Computed values

* CaSiP2O8 (space group C2/c): RS-DDH calculated VBM–CBM gap 9.4 eV
* RuNb3CrN5 (space group Imm2): WC calculated VBM–CBM gap 0.0 eV
* Al4Ti3O12 (space group R-3): WC calculated VBM–CBM gap 2.7 eV
* Hf4Te3SeH4I4 (space group R3m): SCAN+rVV10 calculated VBM–CBM gap 1.7 eV
* Nb5B6 (space group Cmmm), +0.5% uniaxial deformation along [010]: mBEEF calculated VBM–CBM gap 0.0 eV
* SnV2S5Te (space group P3m1), +0.5% (0001) biaxial strain: r²SCAN+D3(BJ) calculated VBM–CBM gap 0.0 eV
* PtPd2Au (space group P4/mmm): DFT (LDA) calculated VBM–CBM gap 0.0 eV
* AlBP2 (space group R3m), constrained to the AlBAs2 lattice: DFT-PBEsol calculated VBM–CBM gap 0.9 eV